DFT results

According to rev-vdW-DF2, AlH(CH3)2 adsorbed on Al/Rh-terminated RhAl(110) precovered with 15.8 Rh per nm² (1.01 nm² cell) (remark: a bond is so stretched that an adsorbate may be little more than its pieces; a pose with a barely broken bond is lower; an adsorbed state may be short-lived; it may split as it lands) has a minimum adsorbate–surface Al–Rh distance of 2.41 Å, a minimum adsorbate–surface C–Rh distance of 2.11 Å, a minimum adsorbate–surface H–Rh distance of 1.60 Å and a d_max(Al-C) within the adsorbate of 2.45 Å.